Computed values

DFT (r2SCAN) run on Ni₃Si (Pm3̄m), interstitial chlorine atom, secondary low-lying site, Cl bonded to 6 Ni, Ni sublattice distorted off its ideal sites, 1.15 Å from the nearest unrelaxed Ni site finished: lowest of the three local vibrational mode energies of Cl (host atoms fixed) = 38 meV, energy quantum of the second-highest of the three localised chlorine vibrations with the host held fixed = 44 meV, highest of the three localised-mode energies of chlorine (frozen host) = 63 meV
DFT (r2SCAN) run on TiAl (P4/mmm), Cl trapped at a vacancy of Al, Cl adjacent to 4 Ti and 4 Al (remark: run without spin, though r2SCAN would give the crystal moments) finished: lowest of the three local vibrational mode energies of Cl (host atoms fixed) = 27 meV, energy quantum of the second-highest of the three localised chlorine vibrations with the host held fixed = 29 meV, highest of the three localised-mode energies of chlorine (frozen host) = 29 meV